First-principles data

According to HSE06 on r2SCAN geometries, an In atom (bonded to 6 O; 3.46 Å from the defect) at an O vacancy with one H 2.3 Å away (charge -1; as H on metal; the missing O was bonded to 1 In and 2 Zn; the metals nearest to the vacant site are Zn at 1.5 Å, Zn at 1.6 Å, In at 1.8 Å, In at 3.0 Å and In at 3.7 Å) in amorphous In-Zn oxide (In:Zn = 5:1) (remark: such values missed their lab check, which had only other elements; a learned potential made the glass; it may ionize in a larger cell; metals trap two of the electrons, and in HSE06 such forms are almost never as stable as charge +1) has an indium-115 quadrupolar coupling C_Q of -289 MHz.
At the LAK on r2SCAN geometries level, an In atom (bonded to 5 O; 2.95 Å from the defect) at interstitial H (charge +1; as a hydroxyl; nearest metals Ga at 2.4 Å, In at 2.6 Å, In at 2.6 Å, In at 2.7 Å and In at 2.9 Å) in a-InGaO (In:Ga = 1:1) (remark: such values missed their lab check, which had only other elements; a learned potential made the glass) shows an indium-115 quadrupolar coupling C_Q of 283 MHz.
According to r2SCAN, an In atom (bonded to 6 O; 3.62 Å from the defect) at interstitial H (charge -1; as H on metal; nearest metals In at 1.8 Å, In at 2.0 Å, Zn at 2.9 Å, Zn at 3.1 Å and In at 3.4 Å) in a-InZnO (In:Zn = 2:1) (remark: such values missed their lab check, which had only other elements; a learned potential made the glass; usually not the lowest form at this charge) has an indium-115 quadrupolar coupling C_Q of -192 MHz and a η (EFG) of 0.79.
According to LAK on r2SCAN geometries, an In atom (bonded to 6 O; 3.83 Å from the defect) at interstitial H (charge -1; as H on metal; nearest metals Ga at 1.5 Å, In at 2.3 Å, Ga at 3.4 Å, Ga at 3.7 Å and Zn at 3.8 Å) in non-crystalline In–Ga–Zn oxide with [In]:[Ga]:[Zn] = 3:2:1 (remark: such values missed their lab check, which had only other elements; a learned potential made the glass; usually not the lowest form at this charge; includes a lasting rearrangement of the glass) has an indium-115 quadrupolar coupling C_Q of 394 MHz.
At the r2SCAN level, an In atom (bonded to 6 O; to 5 O without the defect; 3.84 Å from the defect) at an O vacancy holding one H (charge +1; as H on metal; the missing O was bonded to 2 In and 1 Ga; nearest metals Ga at 2.0 Å, In at 2.3 Å, In at 2.7 Å, Zn at 3.7 Å and Ga at 3.8 Å) in non-crystalline In–Ga–Zn oxide with [In]:[Ga]:[Zn] = 10:1:1 (remark: such values missed their lab check, which had only other elements; a learned potential made the glass) shows an indium-115 quadrupolar coupling C_Q of 259 MHz and a η (EFG) of 0.21.
At the r2SCAN level, an In atom (neighbours O at 2.06, 2.08, 2.16, 2.25 and 2.40 Å; nearest metal Zn at 3.23 Å; 2.36 Å from the defect) at interstitial H (charge +1; as a hydroxyl; nearest metals In at 2.4 Å, Zn at 2.4 Å, Zn at 2.5 Å, Zn at 2.6 Å and Zn at 2.7 Å) in non-crystalline In–Ga–Zn oxide with [In]:[Ga]:[Zn] = 2:1:3 (remark: such values missed their lab check, which had only other elements; a learned potential made the glass) shows an indium-115 quadrupolar coupling C_Q of -222 MHz and a η (EFG) of 0.87.
According to r2SCAN with semicore states, an In atom (bonded to 5 O at 2.02 to 2.27 Å) in amorphous In-Ga oxide (In:Ga = 3:1) (defect-free, quenched sample 6) (remark: such values missed their lab check, which had only other elements; a learned potential made the glass) has an indium-115 quadrupolar coupling C_Q of -300 MHz.
At the LAK on r2SCAN geometries level, an In atom (bonded to 5 O; to 6 O without the defect; 2.54 Å from the defect) at interstitial H (charge +1; as a hydroxyl; nearest metals In at 2.5 Å, Ga at 2.6 Å, In at 2.6 Å, Ga at 2.8 Å and In at 2.8 Å) in a-InGaO (In:Ga = 2:1) (remark: such values missed their lab check, which had only other elements; a learned potential made the glass) shows an indium-115 quadrupolar coupling C_Q of -198 MHz.
According to LAK on r2SCAN geometries, an In atom (neighbours O at 2.15, 2.18, 2.24 and 2.25 Å; H at 1.74 Å; nearest metal In at 3.18 Å; 1.74 Å from the defect) at two interstitial H from a split H2 (charge 0; as one H on metal and a hydroxyl; the metals nearest to either H are In at 1.7 Å, In at 2.7 Å, In at 2.8 Å, In at 2.9 Å and In at 3.2 Å) in amorphous form of In2O3 (remark: such values missed their lab check, which had only other elements; a learned potential made the glass; includes a lasting rearrangement of the glass) has an indium-115 quadrupolar coupling C_Q of -386 MHz and a η (EFG) of 0.57.
According to HSE06 on r2SCAN geometries, an In atom (bonded to 4 O and 1 H; to 4 O without the defect; 1.92 Å from the defect) at an O vacancy with one H 2.8 Å away (charge -1; as H on metal; the missing O was bonded to 3 Ga; the metals nearest to the vacant site are Ga at 1.5 Å, Ga at 1.7 Å, Ga at 2.2 Å, Ga at 3.2 Å and Ga at 3.3 Å) in a-InGaO (In:Ga = 1:5) (remark: such values missed their lab check, which had only other elements; a learned potential made the glass; metals trap two of the electrons, and in HSE06 such forms are almost never as stable as charge +1) has an indium-115 quadrupolar coupling C_Q of 272 MHz.
At the r2SCAN level, an In atom (bonded to 6 O; 3.86 Å from the defect) at an O vacancy holding one H (charge -1; as H on metal; the missing O was bonded to 4 In; nearest metals In at 1.9 Å, In at 1.9 Å, In at 2.2 Å, In at 2.7 Å and In at 3.9 Å) in amorphous In-Ga-Zn oxide (In:Ga:Zn = 4:1:1) (remark: such values missed their lab check, which had only other elements; a learned potential made the glass; it may ionize in a larger cell; metals trap two of the electrons, and in HSE06 such forms are almost never as stable as charge +1) shows an indium-115 quadrupolar coupling C_Q of -192 MHz and a η (EFG) of 0.84.
At the LAK on r2SCAN geometries level, an In atom (bonded to 5 O; 3.87 Å from the defect) at an O vacancy (charge +2; the missing O was bonded to 2 Ga and 1 Zn; nearest metals Ga at 1.7 Å, Ga at 2.3 Å, Zn at 2.5 Å, Ga at 3.4 Å and Zn at 3.7 Å) in non-crystalline In–Ga–Zn oxide with [In]:[Ga]:[Zn] = 2:3:1 (remark: such values missed their lab check, which had only other elements; a learned potential made the glass; includes a lasting rearrangement of the glass; the sign means little, as η is near 1) shows an indium-115 quadrupolar coupling C_Q of 117 MHz.
According to HSE06 on r2SCAN geometries, an In atom (bonded to 6 O; 3.56 Å from the defect) at an O vacancy holding two H (charge +2; as one H on metal and a hydroxyl; the missing O was bonded to 2 In and 2 Zn; nearest metals Zn at 1.9 Å, In at 2.1 Å, Zn at 2.6 Å, In at 3.0 Å and In at 3.6 Å) in amorphous In-Zn oxide (In:Zn = 1:1) (remark: such values missed their lab check, which had only other elements; a learned potential made the glass) has an indium-115 quadrupolar coupling C_Q of -290 MHz.
According to LAK on r2SCAN geometries, an In atom (bonded to 5 O; 2.39 Å from the defect) at interstitial H (charge +1; as a hydroxyl; nearest metals In at 2.4 Å, Zn at 2.6 Å, In at 2.6 Å, In at 2.9 Å and Ga at 3.0 Å) in non-crystalline In–Ga–Zn oxide with [In]:[Ga]:[Zn] = 3:1:1 (remark: such values missed their lab check, which had only other elements; a learned potential made the glass) has an indium-115 quadrupolar coupling C_Q of 219 MHz.
At the LAK on r2SCAN geometries level, an In atom (bonded to 5 O; 2.69 Å from the defect) at interstitial H (charge +1; as a hydroxyl; nearest metals Zn at 2.6 Å, In at 2.7 Å, In at 3.0 Å, In at 3.0 Å and In at 3.0 Å) in non-crystalline In–Ga–Zn oxide with [In]:[Ga]:[Zn] = 2:1:1 (remark: such values missed their lab check, which had only other elements; a learned potential made the glass; includes a lasting rearrangement of the glass) shows an indium-115 quadrupolar coupling C_Q of 259 MHz.
According to r2SCAN with semicore states, an In atom (bonded to 6 O at 2.08 to 2.25 Å) in a-InGaO (In:Ga = 1:2) (defect-free, melt-quenched sample 7) (remark: such values missed their lab check, which had only other elements; a learned potential made the glass; the sign means little, as η is near 1) has an indium-115 quadrupolar coupling C_Q of -247 MHz.